Within r2SCAN meta-GGA, orthorhombic Ca4O8RuTi [Cmmm] is found to have a volume of 13 A^3/atom. monoclinic AsF6NS2 [C2/m] (at 4 GPa) was studied in N12-SX, where its theoretical E_g (direct) equals 3.172 eV. Within PET-OMat-S (machine-learned potential), Mn2NiSn3 [Cmmm] is found to have a B_0 of 71 GPa. CHN5O3 [Cc] was studied in rVV10 (remark: doubtful), where its hole conductivity effective mass (directional harmonic mean) equals 4.345 m_0.